1. monoclinic Y3Sc4N7 (Cm): revPBE (remark: doubtful: it includes the strain energy of another functional's geometry) energy relative to the C2/m order with 48% unlike pairs 2.583 meV/atom